Simulation summary

lithium cobalt tantalum oxide (Li₃CoTa₂O₈) in C2/m was studied in r²SCAN+rVV10, where its formation energy equals -2.50 eV per atom.